DFT results

GeSiO4 [Cmmm], +2% biaxial strain in the (001) plane; rigid-ion Morse (force field); elastic strain energy 9.584 meV atom⁻¹; average in-plane stress (σ_xx + σ_yy)/2 (tensile > 0) 8.120 GPa
Ge4Si [Imma], -3% biaxial strain in the (010) plane; SevenNet-l3i5 (machine-learned potential); elastic strain energy 16.41 meV atom⁻¹; average in-plane stress (σ_xx + σ_yy)/2 (tensile > 0) -3.852 GPa
BaSrTi2O6 [R3m], +2% biaxial strain in the (0001) plane, other dimensions held; rigid-ion Morse (force field) (remark: doubtful); elastic strain energy 12.28 meV atom⁻¹; average in-plane stress (σ_xx + σ_yy)/2 (tensile > 0) 7.506 GPa
HfTi3O8 [C2/m], +2.4% shear strain between [001] and [010]; CHGNet 0.3.0+D3(BJ) (machine-learned potential); elastic strain energy 1.760 meV atom⁻¹; shearing stress (τ) 2.129 GPa
Na2TiMoO6 [R3], +1.5% biaxial strain in the (0001) plane; PBEsol; elastic strain energy 3.640 meV atom⁻¹; average in-plane stress (σ_xx + σ_yy)/2 (tensile > 0) 3.604 GPa
Te [Pm-3m], -3.6% biaxial strain in the (001) plane; PET-OMAD-S (machine-learned potential); elastic strain energy 26.68 meV atom⁻¹; average in-plane stress (σ_xx + σ_yy)/2 (tensile > 0) -4.480 GPa
Al2CTe [R3m], -3% uniaxial strain along [1-100], other dimensions held; SevenNet-l3i5 (machine-learned potential); elastic strain energy 7.311 meV atom⁻¹; tension-positive uniaxial stress -4.216 GPa
WMoSe4, sheet, +1.5% biaxial strain in its plane; Stillinger-Weber (force field); elastic strain energy 6.217 meV atom⁻¹; mean in-plane 2D stress (positive = tensile) 2.048 N/m